gas-phase reaction [AlH2(vinyl)]2 → 2 AlH2(vinyl) | PBE0-D3(BJ) (remark: not checked against measurements) | Δ_dissH(298 K): 143.2 kJ/mol | ΔS(298 K, 1 bar) for the reaction: 176 J/(mol K)
gas-phase reaction Mo2Cl10 → 2 MoCl5 | ωB97M-V//PBE0-D3(BJ) (remark: not checked against measurements; a ground state's spin is unsure) | enthalpy change of dissociation at 298 K: 53.0 kJ/mol
the gas-phase reaction [Ga(OMe)3]2 → 2 Ga(OMe)3 | ωB97M(2)//PBE0-D3(BJ) (remark: not checked against measurements) | Δ_dissH(298 K): 204.0 kJ/mol
the gas-phase reaction [Be(OH)2]2 → 2 Be(OH)2 | ωB97M(2)//PBE0-D3(BJ) (remark: not checked against measurements) | Δ_dissH(298 K): 212.3 kJ/mol
gas-phase reaction [NiI2]2 → 2 NiI2 | r2SCAN-D4//PBE0-D3(BJ) (remark: not checked against measurements; a ground state's spin is unsure) | Δ_dissH(298 K): 130.8 kJ/mol
gas-phase reaction [InMe2(NMe2)]2 → 2 InMe2(NMe2) | ωB97M-V//PBE0-D3(BJ) (remark: not checked against measurements) | Δ_dissH(298 K): 205.4 kJ/mol | ΔG_rxn at 298 K and 1 bar: 143 kJ/mol | ΔG_rxn at 500 K and 1 bar: 101 kJ/mol | ΔG_rxn at 700 K and 1 bar: 61 kJ/mol
the gas-phase reaction [CoI2]2 → 2 CoI2 | ωB97M(2)//PBE0-D3(BJ) (remark: not checked against measurements; a ground state's spin is unsure; spin-orbit coupling is treated only roughly) | Δ_dissH(298 K): 137.0 kJ/mol
gas-phase reaction [V(iPr)4]2 → 2 V(iPr)4 | ωB97M-V//PBE0-D3(BJ) (remark: not checked against measurements; spin-contaminated; a ground state's spin is unsure; the dimer is a loose pair) | Δ_dissH(298 K): 18.0 kJ/mol | ΔG_rxn at 298 K and 1 bar: -38 kJ/mol | ΔG_rxn at 500 K and 1 bar: -79 kJ/mol | ΔG_rxn at 700 K and 1 bar: -121 kJ/mol
the gas-phase reaction [ZnH(OiPr)]2 → 2 ZnH(OiPr) | PBE0-D3(BJ) (remark: not checked against measurements) | Δ_dissH(298 K): 160.9 kJ/mol | ΔS(298 K, 1 bar) for the reaction: 173 J/(mol K)
gas-phase reaction Ru3F15 → 3 RuF5 | optB88-vdW//PBE0-D3(BJ) (remark: not checked against measurements; a ground state's spin is unsure) | enthalpy change of dissociation at 298 K: 298.3 kJ/mol
gas-phase reaction [Ga(NEt2)]2 → 2 Ga(NEt2) | CCSD(T)//PBE0-D3(BJ) (remark: not checked against measurements) | Δ_dissH(298 K): 84.1 kJ/mol
gas-phase reaction Mo2O2Cl6 → 2 MoOCl3 | ωB97M(2)//PBE0-D3(BJ) (remark: not checked against measurements; a ground state's spin is unsure) | enthalpy change of dissociation at 298 K: 127.1 kJ/mol
gas-phase reaction [Nb(OEt)5]2 → 2 Nb(OEt)5 | ωB97M(2)//PBE0-D3(BJ) (remark: not checked against measurements) | Δ_dissH(298 K): 158.3 kJ/mol
the gas-phase reaction [MoEt5]2 → 2 MoEt5 | ωB97M(2)//PBE0-D3(BJ) (remark: not checked against measurements; a ground state's spin is unsure; the dimer is a loose pair) | Δ_dissH(298 K): 24.1 kJ/mol
gas-phase reaction [GaMe2(NMe2)]2 → 2 GaMe2(NMe2) | r2SCAN-D4//PBE0-D3(BJ) (remark: not checked against measurements) | Δ_dissH(298 K): 182.8 kJ/mol
gas-phase reaction [GaCl2(NEt2)]2 → 2 GaCl2(NEt2) | CCSD(T)//PBE0-D3(BJ) (remark: not checked against measurements) | Δ_dissH(298 K): 249.4 kJ/mol
gas-phase reaction [InMe2(NH2)]2 → 2 InMe2(NH2) | ωB97M-V//PBE0-D3(BJ) (remark: not checked against measurements) | Δ_dissH(298 K): 204.5 kJ/mol | ΔG_rxn at 298 K and 1 bar: 138 kJ/mol | ΔG_rxn at 500 K and 1 bar: 93 kJ/mol | ΔG_rxn at 700 K and 1 bar: 48 kJ/mol
gas-phase reaction [La(iPr)3]2 → 2 La(iPr)3 | r2SCAN-D4//PBE0-D3(BJ) (remark: not checked against measurements) | Δ_dissH(298 K): 140.5 kJ/mol
gas-phase reaction [Bi(OtBu)3]2 → 2 Bi(OtBu)3 | ωB97M-V//PBE0-D3(BJ) (remark: not checked against measurements) | Δ_dissH(298 K): 73.5 kJ/mol | ΔG_rxn at 298 K and 1 bar: 5 kJ/mol | ΔG_rxn at 500 K and 1 bar: -45 kJ/mol | ΔG_rxn at 700 K and 1 bar: -93 kJ/mol
gas-phase reaction [LiI]2 → 2 LiI | r2SCAN-D4//PBE0-D3(BJ) | Δ_dissH(298 K): 183.0 kJ/mol
gas-phase reaction [Ag(NMe2)]2 → 2 Ag(NMe2) | CCSD(T)//PBE0-D3(BJ) (remark: not checked against measurements) | Δ_dissH(298 K): 199.2 kJ/mol
gas-phase reaction [GaH2(vinyl)]2 → 2 GaH2(vinyl) | ωB97M-V//PBE0-D3(BJ) (remark: not checked against measurements) | Δ_dissH(298 K): 81.5 kJ/mol | ΔG_rxn at 298 K and 1 bar: 28 kJ/mol | ΔG_rxn at 500 K and 1 bar: -11 kJ/mol | ΔG_rxn at 700 K and 1 bar: -51 kJ/mol
the gas-phase reaction [AlH2Br]2 → 2 AlH2Br | PBE0-D3(BJ) (remark: not checked against measurements) | Δ_dissH(298 K): 132.3 kJ/mol | ΔS(298 K, 1 bar) for the reaction: 151 J/(mol K)
gas-phase reaction [Ti(SH)4]2 → 2 Ti(SH)4 | CCSD(T)//PBE0-D3(BJ) (remark: not checked against measurements) | Δ_dissH(298 K): 98.3 kJ/mol
gas-phase reaction [CrO2Cl2]2 → 2 CrO2Cl2 | ωB97M-V//PBE0-D3(BJ) (remark: not checked against measurements; the dimer is a loose pair) | Δ_dissH(298 K): 5.6 kJ/mol | ΔG_rxn at 298 K and 1 bar: -38 kJ/mol | ΔG_rxn at 500 K and 1 bar: -73 kJ/mol | ΔG_rxn at 700 K and 1 bar: -108 kJ/mol
gas-phase reaction [Hf(SH)4]2 → 2 Hf(SH)4 | r2SCAN-D4//PBE0-D3(BJ) (remark: not checked against measurements) | Δ_dissH(298 K): 120.5 kJ/mol
gas-phase reaction [Al(SiH3)3]2 → 2 Al(SiH3)3 | CCSD(T)//PBE0-D3(BJ) (remark: not checked against measurements) | Δ_dissH(298 K): 103.2 kJ/mol
the gas-phase reaction [W(NH2)5]2 → 2 W(NH2)5 | PBE0-D3(BJ) (remark: not checked against measurements; a ground state's spin is unsure) | Δ_dissH(298 K): 64.6 kJ/mol | ΔS(298 K, 1 bar) for the reaction: 211 J/(mol K)
the gas-phase reaction [GaMe2I]2 → 2 GaMe2I | PBE0-D3(BJ) | Δ_dissH(298 K): 97.6 kJ/mol | ΔS(298 K, 1 bar) for the reaction: 183 J/(mol K)
gas-phase reaction [Y(NEt2)3]2 → 2 Y(NEt2)3 | ωB97M-V//PBE0-D3(BJ) (remark: not checked against measurements) | Δ_dissH(298 K): 222.0 kJ/mol | ΔG_rxn at 298 K and 1 bar: 158 kJ/mol | ΔG_rxn at 500 K and 1 bar: 114 kJ/mol | ΔG_rxn at 700 K and 1 bar: 71 kJ/mol
gas-phase reaction [Ti(NHMe)4]2 → 2 Ti(NHMe)4 | ωB97M-V//PBE0-D3(BJ) (remark: not checked against measurements) | Δ_dissH(298 K): 110.0 kJ/mol | ΔG_rxn at 298 K and 1 bar: 29 kJ/mol | ΔG_rxn at 500 K and 1 bar: -24 kJ/mol | ΔG_rxn at 700 K and 1 bar: -74 kJ/mol
gas-phase reaction [AlMe2(OH)]2 → 2 AlMe2(OH) | CCSD(T)//PBE0-D3(BJ) (remark: not checked against measurements) | Δ_dissH(298 K): 232.7 kJ/mol